Within DFT-HSE06, Cd_Bi in Sc4C2Bi (R-3m) (1-in-4 replacement) is found to have a N(E) within ~0.4 eV of EF of 0.434 states/eV per atom. a TiRh(010) slab (Cmcm) (film 9.3 angstroms in thickness) was studied in DFT-r2SCAN, where its N(E) within ~0.2 eV of EF equals 0.680 states/eV per atom. Neutral Zr_i in Na2MnZrSe4 (P2/m) (32-atom host supercell, chemical potentials taken from the elemental phases) was studied in PET-OMat-S (machine-learned potential) (remark: not the ground state), where its E_form equals -0.8 eV. Cu8In (I4/mmm) was studied in PET-MAD-S 1.6 (machine-learned potential), where its V/N equals 13 Å³ per atom.